NiAlNO (P4/nmm), (100) surface, 7.1 Å film by LDA → computed band gap Eg 0.00 eV